scalar-relativistic r²SCAN run on isolated Ne⁰–Zr⁰ atom pair, ΔE = E_pair − ΣE_atom, lowest electronic state identified (remark: not checked against measurements) finished: two-body interaction energy at 0.5 Å separation = 830.0 eV, two-body interaction energy at 0.6 Å separation = 472.5 eV, two-body interaction energy at 0.7 Å separation = 270.9 eV
scalar-relativistic PBE0 run on isolated Cr⁰–La⁰ atom pair, ΔE = E_pair − ΣE_atom, lowest electronic state identified (remark: not checked against measurements) finished: two-body interaction energy at 0.3 Å separation = 8379.8 eV, two-body interaction energy at 0.35 Å separation = 5656.6 eV, two-body interaction energy at 0.4 Å separation = 3973.7 eV, two-body interaction energy at 0.45 Å separation = 2840.5 eV, two-body interaction energy at 0.5 Å separation = 2030.4 eV, two-body interaction energy at 0.6 Å separation = 1089.4 eV
scalar-relativistic r²SCAN run on isolated Nb⁰–Ba⁰ atom pair, ΔE = E_pair − ΣE_atom, lowest electronic state identified (remark: not checked against measurements) finished: two-body interaction energy at 0.35 Å separation = 8652.5 eV, two-body interaction energy at 0.4 Å separation = 5953.0 eV, two-body interaction energy at 0.45 Å separation = 4284.9 eV, two-body interaction energy at 0.5 Å separation = 3181.2 eV, two-body interaction energy at 0.6 Å separation = 1820.5 eV, two-body interaction energy at 0.7 Å separation = 1056.4 eV
scalar-relativistic MP2 run on isolated Pd⁰–Ba⁰ atom pair, ΔE = E_pair − ΣE_atom, lowest electronic state identified (remark: not checked against measurements) finished: two-body interaction energy at 0.6 Å separation = 1953.3 eV, two-body interaction energy at 0.7 Å separation = 1133.4 eV, two-body interaction energy at 0.9 Å separation = 441.5 eV, two-body interaction energy at 1 Å separation = 274.1 eV, two-body interaction energy at 1.1 Å separation = 170.2 eV, two-body interaction energy at 1.2 Å separation = 106.0 eV
scalar-relativistic PBE0 run on an isolated pair of neutral Hg and Tl atoms, lowest electronic state found, relative to the separate atoms (remark: not checked against measurements) finished: two-body interaction energy at 0.45 Å separation = 8374.5 eV, two-body interaction energy at 0.5 Å separation = 5842.5 eV, two-body interaction energy at 0.6 Å separation = 3095.8 eV, two-body interaction energy at 0.7 Å separation = 1762.5 eV, two-body interaction energy at 0.8 Å separation = 1045.6 eV, two-body interaction energy at 0.9 Å separation = 642.6 eV
scalar-relativistic Hartree-Fock run on an isolated pair of neutral Cl and Sr atoms, lowest electronic state found, relative to the separate atoms (remark: not checked against measurements) finished: two-body interaction energy at 0.5 Å separation = 1244.9 eV, two-body interaction energy at 0.6 Å separation = 713.8 eV, two-body interaction energy at 0.7 Å separation = 449.4 eV, two-body interaction energy at 0.8 Å separation = 298.0 eV, two-body interaction energy at 0.9 Å separation = 201.1 eV, two-body interaction energy at 1 Å separation = 134.6 eV
scalar-relativistic CCSD(T) run on an isolated pair of neutral O and Rh atoms, lowest electronic state found, relative to the separate atoms (remark: not checked against measurements) finished: two-body interaction energy at 1.3 Å separation = 2.700 eV, two-body interaction energy at 1.4 Å separation = -1.063 eV, two-body interaction energy at 1.5 Å separation = -3.052 eV
scalar-relativistic Hartree-Fock run on isolated Ti⁰–V⁰ atom pair, ΔE = E_pair − ΣE_atom, lowest electronic state identified (remark: not checked against measurements) finished: two-body interaction energy at 1.8 Å separation = 4.521 eV
scalar-relativistic LDA run on isolated Se⁰–Mo⁰ atom pair, ΔE = E_pair − ΣE_atom, lowest electronic state identified (remark: not checked against measurements) finished: two-body interaction energy at 1.3 Å separation = 42.64 eV, two-body interaction energy at 1.4 Å separation = 25.63 eV, two-body interaction energy at 1.5 Å separation = 14.23 eV, two-body interaction energy at 1.6 Å separation = 6.822 eV, two-body interaction energy at 1.8 Å separation = -0.907 eV, two-body interaction energy at 2 Å separation = -3.717 eV
scalar-relativistic CCSD(T) run on isolated Ti⁰–Au⁰ atom pair, ΔE = E_pair − ΣE_atom, lowest electronic state identified (remark: not checked against measurements) finished: two-body interaction energy at 1.6 Å separation = 9.827 eV, two-body interaction energy at 1.8 Å separation = 2.932 eV, two-body interaction energy at 2 Å separation = -0.286 eV, two-body interaction energy at 2.2 Å separation = -1.728 eV
scalar-relativistic r²SCAN run on isolated Mn⁰–Sr⁰ atom pair, ΔE = E_pair − ΣE_atom, lowest electronic state identified (remark: not checked against measurements) finished: two-body interaction energy at 1.2 Å separation = 44.66 eV, two-body interaction energy at 1.3 Å separation = 28.55 eV, two-body interaction energy at 1.4 Å separation = 18.38 eV, two-body interaction energy at 1.5 Å separation = 12.04 eV, two-body interaction energy at 1.6 Å separation = 7.910 eV, two-body interaction energy at 1.8 Å separation = 3.516 eV
scalar-relativistic PBE0 run on isolated Se⁰–In⁰ atom pair, ΔE = E_pair − ΣE_atom, lowest electronic state identified (remark: not checked against measurements; the basis may hold a barely bound electron too tightly) finished: two-body interaction energy at 0.4 Å separation = 4798.2 eV
scalar-relativistic LDA run on an isolated pair of neutral Ag and Bi atoms, lowest electronic state found, relative to the separate atoms (remark: not checked against measurements) finished: two-body interaction energy at 0.9 Å separation = 518.9 eV, two-body interaction energy at 1 Å separation = 329.7 eV, two-body interaction energy at 1.1 Å separation = 213.4 eV
scalar-relativistic ωB97M-V run on isolated Ca⁰–Co⁰ atom pair, ΔE = E_pair − ΣE_atom, lowest electronic state identified (remark: not checked against measurements) finished: two-body interaction energy at 1.1 Å separation = 36.28 eV, two-body interaction energy at 1.2 Å separation = 21.76 eV, two-body interaction energy at 1.3 Å separation = 12.86 eV, two-body interaction energy at 1.4 Å separation = 7.636 eV, two-body interaction energy at 1.5 Å separation = 4.750 eV, two-body interaction energy at 1.6 Å separation = 3.269 eV
scalar-relativistic LDA run on isolated Ar⁰–Pb⁰ atom pair, ΔE = E_pair − ΣE_atom, lowest electronic state identified (remark: not checked against measurements; lacks spin-orbit coupling, which matters here) finished: two-body interaction energy at 2.8 Å separation = -0.148 eV, two-body interaction energy at 3 Å separation = -0.184 eV
scalar-relativistic MP2 run on isolated Se⁰–Kr⁰ atom pair, ΔE = E_pair − ΣE_atom, lowest electronic state identified (remark: not checked against measurements) finished: two-body interaction energy at 1.2 Å separation = 70.53 eV, two-body interaction energy at 1.3 Å separation = 47.16 eV, two-body interaction energy at 1.4 Å separation = 31.39 eV, two-body interaction energy at 1.5 Å separation = 20.82 eV, two-body interaction energy at 1.6 Å separation = 13.78 eV, two-body interaction energy at 1.8 Å separation = 6.073 eV
scalar-relativistic PBE0 run on isolated He⁰–Zr⁰ atom pair, ΔE = E_pair − ΣE_atom, lowest electronic state identified (remark: not checked against measurements) finished: two-body interaction energy at 0.7 Å separation = 75.26 eV, two-body interaction energy at 0.8 Å separation = 47.96 eV, two-body interaction energy at 0.9 Å separation = 31.37 eV, two-body interaction energy at 1 Å separation = 20.68 eV, two-body interaction energy at 1.1 Å separation = 13.57 eV, two-body interaction energy at 1.2 Å separation = 8.807 eV
scalar-relativistic r²SCAN run on isolated Se⁰–Nb⁰ atom pair, ΔE = E_pair − ΣE_atom, lowest electronic state identified (remark: not checked against measurements) finished: two-body interaction energy at 1.3 Å separation = 46.60 eV, two-body interaction energy at 1.4 Å separation = 28.85 eV, two-body interaction energy at 1.5 Å separation = 16.93 eV, two-body interaction energy at 1.6 Å separation = 8.927 eV, two-body interaction energy at 1.8 Å separation = 0.032 eV, two-body interaction energy at 2 Å separation = -3.610 eV
scalar-relativistic r²SCAN run on isolated Ar⁰–Os⁰ atom pair, ΔE = E_pair − ΣE_atom, lowest electronic state identified (remark: not checked against measurements; lacks spin-orbit coupling, which matters here) finished: two-body interaction energy at 2.8 Å separation = 0.089 eV, two-body interaction energy at 3 Å separation = 0.026 eV, two-body interaction energy at 3.25 Å separation = -0.008 eV
scalar-relativistic MP2 run on an isolated pair of neutral S and Pd atoms, lowest electronic state found, relative to the separate atoms (remark: not checked against measurements) finished: two-body interaction energy at 2 Å separation = -2.821 eV
scalar-relativistic PBE0 run on isolated Li⁰–As⁰ atom pair, ΔE = E_pair − ΣE_atom, lowest electronic state identified (remark: not checked against measurements) finished: two-body interaction energy at 0.1 Å separation = 6987.6 eV, two-body interaction energy at 0.125 Å separation = 4861.6 eV, two-body interaction energy at 0.15 Å separation = 3528.4 eV, two-body interaction energy at 0.2 Å separation = 2009.1 eV, two-body interaction energy at 0.25 Å separation = 1239.5 eV, two-body interaction energy at 0.3 Å separation = 819.3 eV
scalar-relativistic LDA run on an isolated pair of neutral Al and Zn atoms, lowest electronic state found, relative to the separate atoms (remark: not checked against measurements) finished: two-body interaction energy at 0.2 Å separation = 7436.0 eV, two-body interaction energy at 0.25 Å separation = 4704.6 eV, two-body interaction energy at 0.3 Å separation = 3072.7 eV, two-body interaction energy at 0.35 Å separation = 2080.6 eV, two-body interaction energy at 0.4 Å separation = 1449.6 eV, two-body interaction energy at 0.45 Å separation = 1038.2 eV
scalar-relativistic MP2 run on isolated Ca⁰–Se⁰ atom pair, ΔE = E_pair − ΣE_atom, lowest electronic state identified (remark: not checked against measurements) finished: two-body interaction energy at 0.4 Å separation = 2419.0 eV, two-body interaction energy at 0.45 Å separation = 1732.0 eV, two-body interaction energy at 0.5 Å separation = 1243.2 eV, two-body interaction energy at 0.6 Å separation = 693.8 eV, two-body interaction energy at 0.7 Å separation = 425.5 eV, two-body interaction energy at 0.8 Å separation = 275.7 eV
scalar-relativistic Hartree-Fock run on isolated Ca⁰–V⁰ atom pair, ΔE = E_pair − ΣE_atom, lowest electronic state identified (remark: not checked against measurements) finished: two-body interaction energy at 0.2 Å separation = 8829.9 eV, two-body interaction energy at 0.25 Å separation = 5555.5 eV, two-body interaction energy at 0.3 Å separation = 3644.7 eV, two-body interaction energy at 0.35 Å separation = 2471.9 eV, two-body interaction energy at 0.4 Å separation = 1723.2 eV, two-body interaction energy at 0.45 Å separation = 1242.2 eV